Simulation summary

* Be5Zn7P8 (beryllium zinc phosphide) (space group P-4m2): r²SCAN mass per unit volume 3.87 g/cm3, energy above the convex hull of competing phases 31 meV/atom, E_coh 3.09 eV/atom
* HfRuRh2In2 (space group P4mm): PBEsol mass per unit volume 12.09 g/cm3, energy above the convex hull of competing phases 34 meV/atom, N(EF) 0.48 per eV per atom
* Ta4OsC3 (tantalum osmium carbide) (space group P63/mmc): r²SCAN mass per unit volume 15.77 g/cm3, energy above the convex hull of competing phases 69 meV/atom, E_coh 8.41 eV/atom, N(EF) 0.44 per eV per atom
* TiV3Os3C2 (space group P63mc): r²SCAN mass per unit volume 12.22 g/cm3, energy above the convex hull of competing phases 170 meV/atom, E_coh 6.82 eV/atom, N(EF) 0.72 per eV per atom
* Cd3GeO5 (space group P4/nmm): r²SCAN mass per unit volume 6.63 g/cm3, energy above the convex hull of competing phases 22 meV/atom, E_coh 3.84 eV/atom
* TiNi9Ge2 (titanium nickel germanide) (space group Cmmm): r²SCAN mass per unit volume 8.96 g/cm3, energy above the convex hull of competing phases 10 meV/atom, E_coh 4.83 eV/atom, N(EF) 0.48 per eV per atom
* CsCl-type TiCo: r²SCAN mass per unit volume 6.65 g/cm3, energy above the convex hull of competing phases -78 meV/atom, E_coh 5.11 eV/atom, N(EF) 0.58 per eV per atom
* β-zirconium monosilicide (space group Cmcm): PBEsol mass per unit volume 5.75 g/cm3, energy above the convex hull of competing phases -100 meV/atom, N(EF) 0.25 per eV per atom; vs measured: ZrSi (B27 orthorhombic, Pnma): density = 5.56 g/cm³
* Ca3Hf2O7 (calcium hafnium oxide) (space group Cmc21): r²SCAN mass per unit volume 6.13 g/cm3, energy above the convex hull of competing phases 20 meV/atom, E_coh 6.80 eV/atom
* orthorhombic chromium monoboride: r²SCAN mass per unit volume 6.31 g/cm3, energy above the convex hull of competing phases 7 meV/atom, E_coh 5.26 eV/atom, N(EF) 0.53 per eV per atom; vs measured: density = 6.14 g/cm³
* DyB2C (space group P42/mbc): r²SCAN mass per unit volume 7.59 g/cm3, energy above the convex hull of competing phases -10 meV/atom, N(EF) 0.12 per eV per atom
* Ti4Be2O (titanium beryllium oxide) (space group Fd-3m): r²SCAN mass per unit volume 4.30 g/cm3, energy above the convex hull of competing phases 36 meV/atom, E_coh 5.11 eV/atom, N(EF) 0.49 per eV per atom
* Hf2InB (hafnium indium boride) (space group P63/mmc): r²SCAN mass per unit volume 10.55 g/cm3, energy above the convex hull of competing phases 60 meV/atom, E_coh 5.84 eV/atom, N(EF) 0.48 per eV per atom
* Mn2Ga5 (space group P4/mbm): r²SCAN mass per unit volume 7.32 g/cm3, energy above the convex hull of competing phases 18 meV/atom, E_coh 3.10 eV/atom, N(EF) 0.35 per eV per atom
* Pd-In-Sn compound Pd4InSn (space group Pmc21): r²SCAN mass per unit volume 10.96 g/cm3, energy above the convex hull of competing phases -12 meV/atom, E_coh 4.24 eV/atom, N(EF) 0.24 per eV per atom
* Mn-Fe-Co-Ni compound Mn3Fe3Co2Ni4 (space group P4mm): r²SCAN mass per unit volume 7.93 g/cm3, energy above the convex hull of competing phases 56 meV/atom, E_coh 4.50 eV/atom, N(EF) 0.78 per eV per atom
* Ta3CN2 (space group P-62m): r²SCAN mass per unit volume 14.70 g/cm3, energy above the convex hull of competing phases 131 meV/atom, E_coh 7.85 eV/atom, N(EF) 0.48 per eV per atom
* ThMnGeO (space group P4/nmm): r²SCAN mass per unit volume 8.80 g/cm3, energy above the convex hull of competing phases 9 meV/atom, E_coh 5.90 eV/atom, N(EF) 0.04 per eV per atom
* PbHf2O6 (space group Pbcn): r²SCAN mass per unit volume 9.56 g/cm3, energy above the convex hull of competing phases 28 meV/atom, E_coh 6.45 eV/atom
* HgGe2O5 (space group C2/c): r²SCAN mass per unit volume 7.54 g/cm3, energy above the convex hull of competing phases 40 meV/atom, E_coh 4.23 eV/atom
* Na2Fe2GeO6 (space group P43): r2SCAN+U mass per unit volume 3.33 g/cm3
* Zr8Te (zirconium telluride) (space group P-6m2): r²SCAN mass per unit volume 6.87 g/cm3, energy above the convex hull of competing phases 145 meV/atom, E_coh 5.42 eV/atom, N(EF) 0.65 per eV per atom
* BeB12N2 (space group C2/c): r2SCAN+rVV10 mass per unit volume 2.62 g/cm3, energy above the convex hull of competing phases -98 meV/atom, E_coh 6.44 eV/atom
* V4CN (space group P-3m1): r2SCAN+rVV10 mass per unit volume 6.05 g/cm3, E_coh 6.21 eV/atom, N(EF) 0.574 per eV per atom